Calculated properties

According to r2SCAN, Si on Ga's site next to Si on Ga's site in zinc-blende GaP (F-43m) (charge +1, C2v symmetry, local vibrational mode: the 3rd highest of 6, shared by the defect's Si and Si) has a mode KE fraction on one P at 2.28 Å from defect Si (3rd highest of 4 values) of 0.05, a lesser of the fractional contributions to the mode kinetic energy from the 2 P neighbours 2.29 Å away from the Si of the defect of 0.05, a fraction of the mode's kinetic energy on a P atom 2.28 Å from the defect's Si atom (4th largest fraction among 4 such atoms) of 0.04 and an angle between ⟨100⟩ and the displacement of one of the two Si atoms in the defect of 8 °.

At the PBEsol on HSE06 geometries level, a substitutional platinum impurity at the titanium site in tetragonal strontium titanium oxide (I4/mcm, #140) (charge +1, spin 1/2, about C1 symmetry, nucleus: Ti with 6 O at 1.84 to 2.07 Å, 3.98 Å from the atom with the most spin) (remark: hardly checked against measurements for such a metal; some of the distortion may be the host's own) shows an isotropic HFCC of titanium-47 of 0.56 MHz and an A_dip(⁴⁷Ti) (A∥ = A_iso + 2A_dip) of 0.02 MHz.

According to HSE06, the silver interstitial in monoclinic hafnium dioxide (P21/c, #14) (defect charge +2, electron spin 1/2, point symmetry close to Ci) has a sum of Ag atomic spin populations of 0.41 electrons, a sum of Hf atomic spin populations of -0.03 electrons and a sum of O atomic spin populations of 0.62 electrons.

At the r2SCAN level, the complex formed by a substitutional boron impurity at the gallium site and a substitutional manganese impurity at the gallium site in wurtzite gallium(III) nitride (charge -1, C1 symmetry, local vibrational mode: the highest of 7, mainly a stretch of N-B) shows a harmonic vibrational frequency shift on substituting ¹⁰B for the defect's ¹¹B of 21.6 cm⁻¹ and a Δω_harm (¹⁴N → ¹⁵N at an N site 1.58 Å from the defect B) of -4.7 cm⁻¹.

According to HSE06 ΔSCF on r²SCAN+rVV10 geometries, an N atom (in C4H13N2OZr; bonded to 2 C and Zr) of the adsorbed product of the step O-Zr(NMe2)3* + H2O → O-Zr(NMe2)2(OH)* + HNMe2 (earlier: Zr(NMe2)4 binds at O-H and loses NMe2 as HNMe2) on OH-terminated amorphous InGaZnO4 (6.9 OH nm⁻²) (adsorbate coverage of 0.86 per nm²) (remark: not checked against measurements; one small patch, and a learned potential made the glass; the surface is metastable, as it has a lower form; the product may have lower forms) has a ΔEb(N 1s) vs. gas-phase Zr[N(CH3)2]4 (N bonded to 2 C and Zr) of -0.26 eV.

At the RPBE level, Be (P63/mmc) (in shear on (0001) along [2-1-10], other stresses relaxed) shows a true stress in shear at 1.4% strain of 2.25 GPa, a true stress in shear at 3.5% strain of 5.56 GPa, a true stress in shear at 7% strain of 10.7 GPa, a true stress in shear at 10.5% strain of 14.9 GPa, a true stress in shear at 14% strain of 17.9 GPa and a true stress in shear at 15.8% strain of 18.6 GPa.

At the r2SCAN level, cleavage along the (001) plane of nickel trialuminide (Pnma, #62) (cementite-type structure, axes c < a < b, cut between atomic planes 1.10 Å apart, with Al outermost on both sides) shows a tensile stress across the cleavage plane when rigidly opened by 1.05 Å of 15.9 GPa, a tensile stress across the cleavage plane when rigidly opened by 1.4 Å of 11.2 GPa, a tensile stress across the cleavage plane when rigidly opened by 1.9 Å of 5.38 GPa, a tensile stress across the cleavage plane when rigidly opened by 2.6 Å of 2.12 GPa and a tensile stress across the cleavage plane when rigidly opened by 3.6 Å of 0.67 GPa.

At the r²SCAN on HSE06 geometries level, the complex formed by a substitutional gallium impurity at the aluminum site and the nitrogen vacancy in wurtzite aluminum nitride (P63mc, #186) (charge 0, spin 1/2, about C1 symmetry, nucleus: Al with 3 N at 1.87 to 1.90 Å, 3.13 Å from the atom with the most spin) shows an aluminum-27 nuclear quadrupole coupling eQV_zz/h of 11.2 MHz and a N↑ − N↓ in the atom's Voronoi cell of 0.144 electrons.

At the HSE06 level, the complex formed by a substitutional calcium impurity at the lanthanum site and the oxygen vacancy in rhombohedral lanthanum aluminum oxide (R-3c, #167) (lowest-energy configuration for each charge state) (remark: rough, as the host's stress is far from linear; not checked against measurements) shows a pressure coefficient of the (+1/0) charge transition level with respect to the valence band edge of -3 meV/GPa and a linear pressure coefficient of E_CBM − ε(+1/0) of -6 meV/GPa.

At the optB86b-vdW on r²SCAN geometries level, vacancy-mediated molybdenum diffusion in hafnium diboride (P6/mmm, #191) (Hf-site substitutional–vacancy pair, vacancy also on the Hf site) (remark: not checked against measurements; a lower path may be missing; activation energies built on it missed their lab check) shows an Em in the (001) plane of 6.62 eV and an energy of the highest solute–vacancy exchange transition state above the lowest-energy solute–vacancy pair of 6.62 eV.

At the PBEsol at r²SCAN's lattice level, the complex formed by a substitutional zinc impurity at the gallium site and the lithium interstitial in zinc-blende gallium(III) arsenide (F-43m, #216) (charge 0, C2v symmetry, local vibrational mode: the highest of 3) shows a harmonic mode frequency ω (64-site supercell, Brillouin zone sampled at one point) of 404 cm⁻¹.

According to r2SCAN, a Ga atom (bonded to 6 O; 2.51 Å from the defect) at interstitial H (charge -1; as a hydroxyl; nearest metals Ga at 2.4 Å, Ga at 2.5 Å, In at 2.6 Å, Ga at 2.7 Å and In at 2.9 Å) in amorphous indium gallium zinc oxide with an atomic ratio of In:Ga:Zn = 2:3:1 (remark: not checked against measurements; a learned potential made the glass; it may ionize in a larger cell; metals trap two of the electrons, and in HSE06 such forms are almost never as stable as charge +1; without the cell's charged background, about 0.2 eV higher per unit of positive charge; with the core hole its sign may differ) has a Ga 1s binding energy shift without final-state effects, relative to the Ga average in the defect-free film of -0.13 eV and a Ga 1s binding energy shift without final-state effects, relative to the same atom in the absence of the defect of 0.20 eV.